Simulation summary

gaseous Cr(CO)5, name: pentacarbonylchromium; ωB97M-V//ωB97X-D3(BJ); change in anion energy upon geometry optimization from the neutral structure: -0.25 eV
surface step Si3H8* + F* ⟶ SiH3SiH2SiH2* + HF* on tetragonal WSi2(112) terminated by Si; harmonic transition-state theory on optB88-vdW//rev-vdW-DF2 (remark: the same calculation in rev-vdW-DF2 missed its lab check on barriers); log10(kf/s⁻¹) at 200 °C, per site at unit coverages: -9.0; log10(kf/s⁻¹) at 300 °C, per site at unit coverages: -5.4; log10(kf/s⁻¹) at 400 °C, per site at unit coverages: -2.8; log10 of the reverse rate constant in s⁻¹ at 300 °C, per site at unit coverages: 2.4
reaction MoCp(CO)2(NO)* → MoCp(CO)2* + NO* on Mo(111); r²SCAN+rVV10//rev-vdW-DF2 (remark: this method puts whole depositions too far uphill); reaction energy relative to isolated adsorbed species, without coadsorbate interactions: -0.18 eV
polar o-HfO2 with 6.25% of the cations replaced by Sm and 1.56% of the O sites left vacant as compensation, stress-free, one quasi-random Hf30Sm2O63 cell, single domain, axis 1 the long one and 3 along the polarization as counted from fluorite; r2SCAN (remark: not checked against measurements); elastic constant C11: 357 GPa; elastic constant C22: 388 GPa; elastic constant C33: 386 GPa; elastic constant C23: 126 GPa; elastic constant C13: 107 GPa; elastic constant C12: 138 GPa
crystalline Y2O3 [Ia-3], etch reaction 1/2 Y2O3(s) + 3 HCOOH(g) → Y(HCOO)3(g) + 1.5 H2O(g); rev-vdW-DF2//r²SCAN+rVV10 (remark: only r2SCAN+rVV10 has a lab check's verdict); overall reaction energy per removed atom: 0.48 eV
antipolar o-ZrO2 (Pbca) containing 6.25% La and 6.25% Ga on a cation basis plus compensating V_O on 3.12% of the O sublattice, stress-free, one quasi-random Zr28La2Ga2O62 cell; r²SCAN+rVV10 (remark: not checked against measurements); shortest cell edge in the pseudocubic setting: 5.076 Å; intermediate axis length of the pseudocubic unit cell: 5.136 Å; longest pseudocubic lattice constant: 5.230 Å
amorphous Al2O3 with 7.2 OH per 100 Å² of surface, reaction C4H12NOSi* + H* → C4H13NOSi at a full inhibitor layer of bis(dimethylamino)dimethylsilane (bound by SiMe2(NMe2)2 + H* → SiC4H12N* + C2H7N; 1.8 per nm²), 1.11 nm² cell; transition-state theory on rev-vdW-DF2//r²SCAN+rVV10 (remark: r2SCAN+rVV10 missed its lab check on layers' densities and losses; one patch of a glass that a learned potential made; the slab has a lower form); Arrhenius parameter Ea for the forward rate constant at 250 °C: 0.27 eV; log10 of the forward rate constant in s⁻¹ at 250 °C: 10.3; log10(k_rev/s⁻¹) at 250 °C: 12.7; Arrhenius activation energy for desorption of the gaseous product at 250 °C: 1.15 eV; lg(k_des/s⁻¹) for gaseous product desorption, T = 250 °C: 7.8
Si0.5Ge0.5(100)-(2×1) with one Cl per dimer atom, etch step (*Ge)(*GeCl)(*Si)SiCl → the surface without it + SiCl2(g) (SiCl2 leaving, with its neighbour's Cl), 1.22 nm² cell; rev-vdW-DF2//r²SCAN+rVV10 (remark: r2SCAN+rVV10 missed its lab check on barriers; a lower path may exist; for the first to leave a perfect terrace; one random arrangement of the alloy; the products lie above the transition state; the saddle covers only part of the step); activation energy: 2.67 eV